Computed values

compound, space group, case, theory, result
Sc2RhPd, P4/mmm, -, hybrid DFT (HSE06), theoretical electronic band gap 0.00 eV
TiAuIn2, P4/mmm, "neutral In_Au, 32-atom cell", DFT (r2SCAN), average displacement of first-nearest-neighbor atoms away from the defect site 0.027 Å; maximum host-atom displacement Δr_max 0.083 Å
AgGaTe2, P21/c, "(100) surface plane, 7.6 Å film", hybrid DFT (HSE06), surface energy σ 0.04 J m⁻²
TiPt4, -, "thin (001)-oriented layer, about 14 Å thick (on the ordered crystal's own axes), with Ni for the outermost Pt", OFR2, workfunction 4.25 eV